Relaxed structures from a DFT study of an ordered monolayer of the aminosilane C10H17NSi (O-H* + R-SiMe2(NMe2) → O-SiMe2R* + HNMe2, R = phenyl) on hydroxylated α-Al2O3(1-102), with 4.1 terminal OH and 4.1 bridging OH per nm²

They can include metastable forms, forms that only their symmetry keeps from distorting, and reference structures, such as a clean host or a free molecule. Many lattices were held, and may come from another functional. Learned potentials proposed many of the starting structures, and made any amorphous part.

A slab (36 Al, 16 C, 32 H, 60 O and 2 Si atoms), relaxed in rev-vdW-DF2 with the first 39 atoms held:
146
Lattice="-5.94 9.0178 0 -6.6137 -2.2544 0 0 0 42" pbc="T T F"
H -1.489 0.597 1
H -5.673 2.852 1
H -9.858 5.106 1
O -1.614 0.006 1.743
O -5.799 2.261 1.743
O -9.983 4.515 1.743
H -4.598 1.31 2.363
H -8.782 3.564 2.363
H -6.353 8.073 2.363
O -4.208 0.655 3.026
O -8.393 2.909 3.026
O -5.964 7.418 3.026
O -2.246 2.509 3.115
O -6.431 4.764 3.115
O -10.615 7.018 3.115
Al -2.318 0.653 3.254
Al -6.503 2.907 3.254
Al -10.687 5.162 3.254
Al -5.601 -0.565 3.575
Al -3.171 3.943 3.575
Al -7.356 6.198 3.575
O -7.16 -1.358 4.113
O -6.412 1.123 4.067
O -4.731 3.15 4.113
O -8.915 5.405 4.113
O -3.983 5.632 4.067
O -8.167 7.887 4.067
Al -7.931 0.289 4.807
Al -5.502 4.797 4.807
Al -9.686 7.052 4.807
Al -4.603 1.466 4.877
Al -8.788 3.721 4.877
Al -6.359 8.23 4.877
O -4.794 -0.462 5.235
O -2.807 1.322 5.219
O -8.979 1.793 5.235
O -6.992 3.576 5.219
O -11.176 5.831 5.219
O -6.55 6.302 5.235
O -7.32 -0.106 6.556
O -5.306 1.716 6.576
O -9.491 3.969 6.578
O -4.891 4.403 6.556
O -9.075 6.657 6.556
O -7.062 8.479 6.576
Al -5.508 -0.198 6.946
Al -2.211 0.922 6.917
Al -6.396 3.176 6.918
Al -3.078 4.309 6.946
Al -10.58 5.433 6.918
Al -7.263 6.566 6.947
O -2.952 2.597 7.643
O -7.138 4.852 7.646
O -11.323 7.108 7.645
O -3.702 0.088 7.656
O -7.885 2.343 7.665
O -5.457 6.853 7.661
Al -7.762 0.63 8.366
Al -4.44 1.762 8.39
Al -8.63 4.019 8.391
Al -5.332 5.143 8.361
Al -9.516 7.398 8.365
Al -6.199 8.529 8.389
O -1.349 0.97 8.732
O -5.528 3.225 8.734
O -9.719 5.481 8.729
O -5.952 0.541 8.755
O -3.522 5.041 8.753
O -7.706 7.308 8.758
O -4.283 -1.356 10.076
O -8.478 0.89 10.082
O -3.845 1.355 10.075
O -8.035 3.615 10.083
O -6.041 5.402 10.073
O -5.61 8.128 10.082
Al -2.056 1.215 10.427
Al -6.232 3.474 10.421
Al -10.426 5.74 10.423
Al -5.33 0.152 10.499
Al -9.529 2.387 10.499
Al -7.088 6.921 10.506
O -6.107 1.802 11.223
O -10.296 4.043 11.183
O -8.604 6.072 11.241
O -6.869 -0.687 11.254
O -1.919 -0.449 11.257
O -4.43 3.808 11.297
Al -7.667 0.996 11.771
Al -5.238 5.51 11.757
Al -9.427 7.755 11.787
Al -8.534 4.296 12.042
Al -6.076 8.811 12.122
O -4.432 0.181 12.212
Al -4.389 2.029 12.174
O -8.602 2.439 12.218
O -6.166 6.944 12.228
O -6.651 4.291 12.292
O -10.805 6.528 12.299
O -2.472 2.057 12.364
H -6.31 3.585 12.933
H -2.039 1.395 12.995
H -10.371 5.839 12.963
O -9.27 4.953 13.547
O -0.72 0.453 13.669
O -5.21 2.524 13.699
H -8.379 7.049 14.227
H -3.581 -0.554 14.321
H -9.462 4.357 14.29
H -3.099 4.363 14.427
H -4.43 5.529 14.753
C -8.709 7.916 14.831
H -7.152 4.823 14.905
Si -1.302 0.011 15.146
C -3.918 4.618 15.12
H -10.878 6.362 15.088
Si -5.192 3.242 15.191
H -2.434 2.202 15.472
H -7.657 3.227 15.55
H -5.27 0.214 15.625
C -6.867 3.997 15.575
H -9.138 7.508 15.757
C -11.252 5.861 15.983
C -1.725 1.59 16.05
H -3.495 4.87 16.104
H -7.427 -0.068 16.209
C -6.019 8.089 16.225
C -5.031 0.693 16.581
C -4.882 2.085 16.636
H -6.826 4.398 16.604
H -9.269 5.324 16.665
C -10.342 5.286 16.875
H -2.176 1.396 17.036
C -6.466 7.446 17.397
H -7.537 7.411 17.627
H -5 -1.179 17.665
C -4.869 -0.096 17.725
C -4.576 2.668 17.882
H -4.46 3.754 17.963
C -10.805 4.659 18.033
C -5.565 6.861 18.289
H -10.097 4.208 18.734
C -4.546 0.499 18.945
C -4.402 1.887 19.024
H -5.935 6.369 19.193
H -4.414 -0.119 19.836
H -4.151 2.36 19.977

A slab (36 Al, 16 C, 32 H, 60 O and 2 Si atoms), relaxed in rev-vdW-DF2 with the first 39 atoms held:
146
Lattice="12.5537 -6.7633 0 2.4292 4.5089 0 0 0 42" pbc="T T F"
H 13.494 -1.657 1
H 9.31 0.597 1
H 5.125 2.852 1
O 13.369 -2.248 1.743
O 9.184 0.006 1.743
O 5 2.261 1.743
H 10.385 -0.945 2.363
H 6.201 1.31 2.363
H 2.016 3.564 2.363
O 10.775 -1.6 3.026
O 6.59 0.655 3.026
O 2.405 2.909 3.026
O 10.308 -4.254 3.115
O 6.123 -1.999 3.115
O 1.938 0.255 3.115
Al 12.665 -1.601 3.254
Al 8.48 0.653 3.254
Al 4.296 2.907 3.254
Al 9.382 -2.82 3.575
Al 5.198 -0.565 3.575
Al 1.013 1.689 3.575
O 12.008 -5.867 4.113
O 7.823 -3.613 4.113
O 12.756 -3.385 4.067
O 3.639 -1.358 4.113
O 8.571 -1.131 4.067
O 4.387 1.123 4.067
Al 11.237 -4.22 4.807
Al 7.052 -1.966 4.807
Al 2.868 0.289 4.807
Al 10.38 -0.788 4.877
Al 6.195 1.466 4.877
Al 2.01 3.721 4.877
O 10.189 -2.716 5.235
O 12.176 -0.933 5.219
O 6.004 -0.462 5.235
O 7.991 1.322 5.219
O 1.819 1.793 5.235
O 3.807 3.576 5.219
O 11.846 -4.613 6.553
O 13.861 -2.791 6.573
O 7.661 -2.36 6.56
O 9.673 -0.538 6.578
O 3.482 -0.107 6.556
O 5.496 1.714 6.578
Al 13.659 -4.707 6.945
Al 9.472 -2.451 6.946
Al 12.769 -1.33 6.917
Al 5.294 -0.199 6.947
Al 8.586 0.924 6.919
Al 4.405 3.175 6.917
O 9.595 -4.162 7.641
O 1.233 0.342 7.643
O 11.276 -2.163 7.658
O 5.418 -1.911 7.653
O 7.098 0.088 7.667
O 2.915 2.342 7.658
Al 11.403 -3.874 8.359
Al 7.219 -1.622 8.376
Al 10.538 -0.488 8.391
Al 3.041 0.633 8.36
Al 6.36 1.761 8.399
Al 2.168 4.022 8.382
O 11.199 -5.79 8.723
O 13.217 -3.97 8.742
O 7.022 -3.536 8.742
O 2.842 -1.285 8.732
O 9.026 -1.705 8.77
O 4.853 0.534 8.757
O 10.688 -3.606 10.063
O 6.514 -1.363 10.102
O 11.123 -0.887 10.079
O 2.333 0.892 10.07
O 6.959 1.357 10.092
O 2.763 3.615 10.072
Al 10.49 -5.537 10.419
Al 6.327 -3.29 10.438
Al 2.129 -1.031 10.418
Al 13.832 -4.365 10.485
Al 9.65 -2.097 10.513
Al 5.463 0.143 10.505
O 12.315 -5.203 11.221
O 13.061 -2.715 11.191
O 4.685 1.793 11.199
O 8.116 -2.935 11.284
O 3.941 -0.7 11.278
O 8.885 -0.438 11.289
Al 11.506 -3.519 11.745
Al 7.314 -1.254 11.805
Al 3.125 0.998 11.77
Al 14.819 -2.462 12.068
Al 10.658 -0.215 12.15
Al 6.411 2.042 12.118
O 10.574 -2.079 12.216
O 6.372 0.189 12.227
O 2.193 2.441 12.214
O 10.118 -4.743 12.279
O 1.721 -0.214 12.293
O 5.889 -2.452 12.382
H 10.546 -5.405 12.963
H 6.26 -3.121 13.031
H 2.112 -0.901 12.951
O 11.663 -6.276 13.557
O 5.58 2.602 13.621
O 7.679 -4.129 13.748
H 4.926 -0.175 14.091
H 8.323 -1.061 14.157
H 3.306 0.58 14.239
H 14.125 -2.224 14.417
H 10.738 -2.908 14.486
C 4.279 0.429 14.742
H 10.516 -4.631 14.925
H 6.714 -1.493 14.865
C 7.806 -1.588 14.984
H 2.118 2.136 14.983
Si 8.345 -3.383 15.07
Si 5.102 2.044 15.102
C 10.212 -3.601 15.162
H 4.052 -0.145 15.646
H 7.342 1.2 15.721
C 2.427 2.873 15.73
H 8.099 -1.027 15.886
C 3.796 3.126 15.964
H 12.929 -3.453 16.235
H 10.525 -3.409 16.199
C 6.546 1.744 16.255
C 13.978 -3.214 16.434
H 11.251 -1.443 16.409
C 7.777 -4.089 16.729
H 4.565 -1.856 16.682
C 1.676 -0.43 16.953
C 10.639 -0.864 17.106
H 6.23 1.106 17.099
H 2.719 -0.213 17.2
H 6.733 -2.331 17.444
C 14.318 -2.253 17.39
C 0.682 0.261 17.65
C 7.047 -3.352 17.675
H 13.536 -1.714 17.932
C 10.303 -1.421 18.34
H 0.964 1.008 18.396
H 10.626 -2.435 18.595
C 9.143 0.615 18.92
C 9.541 -0.682 19.249
H 6.138 -3.3 19.635
H 9.266 -1.115 20.214

A slab (36 Al, 16 C, 32 H, 60 O and 2 Si atoms), relaxed in rev-vdW-DF2 with the first 39 atoms held:
146
Lattice="-5.94 9.0178 0 -6.6137 -2.2544 0 0 0 42" pbc="T T F"
H -1.489 0.597 1
H -5.673 2.852 1
H -9.858 5.106 1
O -1.614 0.006 1.743
O -5.799 2.261 1.743
O -9.983 4.515 1.743
H -4.598 1.31 2.363
H -8.782 3.564 2.363
H -6.353 8.073 2.363
O -4.208 0.655 3.026
O -8.393 2.909 3.026
O -5.964 7.418 3.026
O -2.246 2.509 3.115
O -6.431 4.764 3.115
O -10.615 7.018 3.115
Al -2.318 0.653 3.254
Al -6.503 2.907 3.254
Al -10.687 5.162 3.254
Al -5.601 -0.565 3.575
Al -3.171 3.943 3.575
Al -7.356 6.198 3.575
O -7.16 -1.358 4.113
O -6.412 1.123 4.067
O -4.731 3.15 4.113
O -8.915 5.405 4.113
O -3.983 5.632 4.067
O -8.167 7.887 4.067
Al -7.931 0.289 4.807
Al -5.502 4.797 4.807
Al -9.686 7.052 4.807
Al -4.603 1.466 4.877
Al -8.788 3.721 4.877
Al -6.359 8.23 4.877
O -4.794 -0.462 5.235
O -2.807 1.322 5.219
O -8.979 1.793 5.235
O -6.992 3.576 5.219
O -11.176 5.831 5.219
O -6.55 6.302 5.235
O -7.32 -0.106 6.556
O -5.306 1.716 6.577
O -9.491 3.969 6.578
O -4.892 4.403 6.556
O -9.075 6.657 6.556
O -7.062 8.478 6.576
Al -5.508 -0.198 6.946
Al -2.211 0.922 6.916
Al -6.396 3.176 6.917
Al -3.078 4.309 6.946
Al -10.58 5.433 6.918
Al -7.264 6.565 6.947
O -2.952 2.597 7.644
O -7.139 4.852 7.646
O -11.323 7.108 7.645
O -3.703 0.088 7.657
O -7.885 2.343 7.665
O -5.457 6.853 7.661
Al -7.763 0.63 8.366
Al -4.44 1.762 8.39
Al -8.63 4.019 8.391
Al -5.332 5.142 8.361
Al -9.516 7.398 8.365
Al -6.199 8.53 8.389
O -1.349 0.97 8.732
O -5.528 3.225 8.734
O -9.719 5.481 8.729
O -5.952 0.541 8.756
O -3.522 5.04 8.753
O -7.706 7.308 8.758
O -4.283 -1.356 10.076
O -8.478 0.889 10.083
O -3.846 1.354 10.075
O -8.035 3.615 10.084
O -6.041 5.401 10.074
O -5.611 8.128 10.082
Al -2.057 1.215 10.427
Al -6.232 3.473 10.421
Al -10.427 5.74 10.423
Al -5.33 0.152 10.499
Al -9.53 2.385 10.499
Al -7.087 6.921 10.505
O -6.107 1.802 11.223
O -10.296 4.042 11.183
O -8.604 6.072 11.24
O -6.869 -0.687 11.255
O -1.919 -0.449 11.257
O -4.43 3.807 11.299
Al -7.667 0.996 11.772
Al -5.238 5.509 11.758
Al -9.427 7.755 11.784
Al -8.534 4.295 12.038
Al -6.075 8.811 12.122
O -4.431 0.18 12.213
Al -4.39 2.027 12.175
O -8.602 2.438 12.219
O -6.166 6.943 12.229
O -6.651 4.291 12.293
O -10.803 6.528 12.299
O -2.472 2.056 12.365
H -6.311 3.582 12.931
H -2.039 1.393 12.994
H -10.364 5.837 12.962
O -9.272 4.956 13.543
O -0.722 0.452 13.669
O -5.216 2.52 13.7
H -3.575 -0.556 14.33
H -9.475 4.358 14.282
H -8.377 7.045 14.258
H -3.118 4.381 14.426
H -4.478 5.531 14.691
H -7.191 4.792 14.906
C -8.704 7.921 14.85
C -3.955 4.642 15.096
H -10.874 6.376 15.083
Si -1.297 0.018 15.151
Si -5.204 3.245 15.187
H -2.428 2.212 15.469
H -5.26 0.225 15.637
H -7.666 3.193 15.567
C -6.888 3.975 15.58
H -9.135 7.529 15.781
C -1.714 1.605 16.046
C -11.243 5.875 15.98
H -3.557 4.936 16.078
H -7.414 -0.053 16.192
C -6.008 8.101 16.23
C -5.015 0.708 16.589
C -4.868 2.101 16.637
H -6.844 4.383 16.605
H -9.256 5.342 16.653
C -10.328 5.303 16.869
H -2.157 1.419 17.037
C -6.449 7.457 17.403
H -7.518 7.42 17.639
H -4.978 -1.159 17.681
C -4.846 -0.076 17.735
C -4.553 2.689 17.878
H -4.438 3.776 17.953
C -10.784 4.676 18.03
C -5.543 6.876 18.293
H -10.071 4.227 18.727
C -4.515 0.525 18.95
C -4.37 1.913 19.022
H -5.907 6.384 19.199
H -4.375 -0.089 19.843
H -4.112 2.39 19.971

A slab (24 Al, 8 C, 18 H, 40 O and 1 Si atoms), relaxed in rev-vdW-DF2 with the first 26 atoms held:
91
Lattice="8.3691 -4.5089 0 2.4292 4.5089 0 0 0 42" pbc="T T F"
H 9.31 0.597 1
H 5.125 2.852 1
O 9.184 0.006 1.743
O 5 2.261 1.743
H 6.201 1.31 2.363
H 2.016 3.564 2.363
O 6.59 0.655 3.026
O 2.405 2.909 3.026
O 6.123 -1.999 3.115
O 1.938 0.255 3.115
Al 8.48 0.653 3.254
Al 4.296 2.907 3.254
Al 5.198 -0.565 3.575
Al 1.013 1.689 3.575
O 7.823 -3.613 4.113
O 3.639 -1.358 4.113
O 8.571 -1.131 4.067
O 4.387 1.123 4.067
Al 7.052 -1.966 4.807
Al 2.868 0.289 4.807
Al 6.195 1.466 4.877
Al 2.01 3.721 4.877
O 6.004 -0.462 5.235
O 7.991 1.322 5.219
O 1.82 1.793 5.235
O 3.807 3.576 5.219
O 7.661 -2.36 6.558
O 9.675 -0.539 6.577
O 3.478 -0.105 6.555
O 5.493 1.716 6.576
Al 9.472 -2.452 6.946
Al 5.291 -0.198 6.946
Al 8.587 0.924 6.919
Al 4.401 3.177 6.917
O 5.416 -1.91 7.649
O 1.228 0.344 7.641
O 7.097 0.089 7.665
O 2.91 2.345 7.661
Al 7.219 -1.621 8.373
Al 3.035 0.633 8.359
Al 6.355 1.765 8.392
Al 2.168 4.021 8.389
O 7.021 -3.537 8.736
O 2.833 -1.283 8.726
O 4.849 0.536 8.75
O 9.028 -1.711 8.76
O 6.52 -1.364 10.095
O 2.316 0.895 10.065
O 6.952 1.366 10.085
O 2.754 3.624 10.083
Al 6.325 -3.286 10.434
Al 2.122 -1.03 10.417
Al 9.635 -2.104 10.505
Al 5.462 0.138 10.493
O 3.939 -0.698 11.245
O 4.677 1.795 11.186
O 8.12 -2.95 11.275
O 8.872 -0.448 11.251
Al 3.125 0.993 11.749
Al 7.313 -1.252 11.822
Al 10.657 -0.219 12.099
Al 6.431 2.043 12.066
O 6.346 0.194 12.206
O 2.189 2.43 12.204
O 5.899 -2.474 12.329
O 1.746 -0.231 12.305
H 6.275 -3.127 12.993
H 2.171 -0.912 12.973
O 5.712 2.684 13.593
H 8.258 -2.036 13.739
O 10.057 0.348 13.695
H 7.327 -0.487 14.13
H 5.395 2.062 14.274
C 7.994 -1.282 14.51
H 1.935 1.172 14.483
Si 9.579 -0.452 15.054
H 3.848 -0.254 15.126
C 2.688 1.566 15.172
H 7.428 -1.831 15.269
C 3.763 0.752 15.546
C 2.554 2.879 15.664
H 5.899 -3.118 16.2
C 9.123 0.681 16.486
C 4.716 1.231 16.452
C 3.519 3.329 16.585
H 5.557 0.597 16.749
H 7.537 -3.255 16.903
H 1.027 -0.168 16.994
C 4.585 2.517 16.982
H 8.725 0.049 17.299
H 5.323 2.899 17.692

A slab (24 Al, 8 C, 18 H, 40 O and 1 Si atoms), relaxed in rev-vdW-DF2 with the first 26 atoms held:
91
Lattice="-1.7554 6.7633 0 -6.6137 -2.2544 0 0 0 42" pbc="T T F"
H -1.489 0.597 1
H -5.673 2.852 1
O -1.614 0.007 1.743
O -5.798 2.261 1.743
H -4.598 1.31 2.363
H -2.169 5.819 2.363
O -4.208 0.655 3.026
O -1.779 5.164 3.026
O -2.246 2.509 3.115
O -6.431 4.764 3.115
Al -2.318 0.653 3.254
Al -6.503 2.907 3.254
Al -5.601 -0.565 3.575
Al -3.171 3.944 3.575
O -0.546 0.896 4.113
O -6.412 1.123 4.067
O -4.731 3.15 4.113
O -3.983 5.632 4.067
Al -1.317 2.543 4.807
Al -5.502 4.798 4.807
Al -4.603 1.466 4.877
Al -2.174 5.975 4.877
O -4.794 -0.462 5.235
O -2.807 1.322 5.219
O -6.992 3.576 5.219
O -2.365 4.047 5.235
O -5.306 1.715 6.577
O -0.706 2.149 6.556
O -4.892 4.403 6.556
O -2.877 6.224 6.577
Al -5.507 -0.198 6.946
Al -2.211 0.922 6.917
Al -6.396 3.178 6.917
Al -3.079 4.311 6.946
O -2.954 2.597 7.644
O -7.138 4.853 7.646
O -3.702 0.089 7.663
O -1.272 4.599 7.662
Al -4.443 1.764 8.39
Al -1.146 2.886 8.361
Al -5.333 5.142 8.366
Al -2.013 6.274 8.391
O -1.348 0.97 8.73
O -5.532 3.226 8.733
O -5.951 0.542 8.757
O -3.521 5.045 8.752
O -4.29 -1.358 10.082
O -3.854 1.363 10.083
O -1.858 3.144 10.07
O -8.031 3.617 10.085
Al -2.056 1.224 10.424
Al -6.234 3.475 10.425
Al -5.336 0.155 10.507
Al -2.909 4.646 10.494
O -1.923 -0.461 11.195
O -6.106 1.802 11.238
O -6.852 -0.693 11.263
O -4.438 3.818 11.259
Al -1.061 3.24 11.77
Al -5.235 5.515 11.769
Al -4.336 2.056 12.118
Al -1.933 6.528 12.086
O -4.413 0.191 12.235
O -1.992 4.678 12.205
O -2.452 2.028 12.317
O -6.652 4.315 12.345
H -2.043 1.318 12.973
H -6.227 3.64 12.982
O -1.083 0.268 13.562
O -5.041 2.707 13.645
H -6.063 -0.004 14.236
H -0.7 0.548 14.409
H -0.924 3.258 14.509
C -6.563 0.689 14.934
H -3.62 -0.143 15.041
Si -5.454 2.185 15.156
H -7.313 3.787 15.447
H -6.787 0.157 15.873
C -3.27 0.484 15.868
C -6.407 3.546 16.03
C -3.931 1.693 16.152
H -5.829 4.475 16.156
H -3.419 5.888 16.362
C -2.16 0.068 16.608
H -6.738 3.212 17.029
C -3.426 2.481 17.203
H -3.914 3.428 17.455
C -1.682 0.864 17.653
C -2.315 2.075 17.946
H -0.813 0.544 18.232
H -1.941 2.704 18.758

A slab (24 Al, 8 C, 18 H, 40 O and 1 Si atoms), relaxed in rev-vdW-DF2 with the first 26 atoms held:
91
Lattice="8.3691 -4.5089 0 2.4292 4.5089 0 0 0 42" pbc="T T F"
H 9.31 0.597 1
H 5.125 2.852 1
O 9.184 0.006 1.743
O 5 2.261 1.743
H 6.201 1.31 2.363
H 2.016 3.564 2.363
O 6.59 0.655 3.026
O 2.405 2.909 3.026
O 6.123 -1.999 3.115
O 1.938 0.255 3.115
Al 8.48 0.653 3.254
Al 4.296 2.907 3.254
Al 5.198 -0.565 3.575
Al 1.013 1.689 3.575
O 7.823 -3.613 4.113
O 3.639 -1.358 4.113
O 8.571 -1.131 4.067
O 4.387 1.123 4.067
Al 7.052 -1.966 4.807
Al 2.868 0.289 4.807
Al 6.195 1.466 4.877
Al 2.01 3.721 4.877
O 6.004 -0.462 5.235
O 7.991 1.322 5.219
O 1.82 1.793 5.235
O 3.807 3.576 5.219
O 7.663 -2.359 6.556
O 9.677 -0.539 6.576
O 3.477 -0.105 6.558
O 5.49 1.715 6.577
Al 9.475 -2.452 6.947
Al 5.289 -0.197 6.946
Al 8.586 0.922 6.917
Al 4.401 3.178 6.918
O 5.413 -1.909 7.641
O 1.231 0.344 7.649
O 7.094 0.09 7.66
O 2.911 2.343 7.664
Al 7.219 -1.621 8.361
Al 3.035 0.633 8.37
Al 6.355 1.766 8.389
Al 2.169 4.02 8.392
O 7.016 -3.538 8.728
O 2.837 -1.283 8.734
O 9.033 -1.716 8.752
O 4.844 0.545 8.761
O 6.504 -1.354 10.067
O 2.334 0.887 10.091
O 6.942 1.369 10.081
O 2.765 3.615 10.085
Al 6.309 -3.281 10.422
Al 2.138 -1.033 10.428
Al 9.647 -2.12 10.495
Al 5.457 0.155 10.505
O 8.124 -2.949 11.232
O 8.87 -0.454 11.213
O 3.935 -0.688 11.276
O 4.693 1.811 11.255
Al 7.31 -1.262 11.754
Al 3.131 0.998 11.81
Al 10.608 -0.223 12.078
Al 6.47 2.039 12.118
O 6.376 0.18 12.205
O 2.167 2.433 12.21
O 5.926 -2.48 12.303
O 1.703 -0.227 12.33
H 6.356 -3.158 12.975
H 2.061 -0.915 12.967
O 9.827 0.371 13.593
O 5.833 2.577 13.706
H 4.334 0.937 13.803
H 7.879 -3.673 14.302
H 2.599 0.881 14.385
H 6.662 -0.203 14.469
C 3.653 0.669 14.636
Si 3.839 -1.139 15.083
H 8.894 -1.02 15.113
C 6.74 -1.042 15.167
H 3.921 1.368 15.435
C 8.009 -1.5 15.539
C 5.566 -1.644 15.661
H 4.068 3.379 16.293
C 8.129 -2.561 16.444
C 2.68 -1.391 16.549
C 5.717 -2.703 16.577
H 9.12 -2.917 16.745
C 6.979 -3.155 16.971
H 7.265 1.305 16.988
H 5.118 2.108 16.985
H 3.01 -0.694 17.34
H 9.491 0.524 17.678
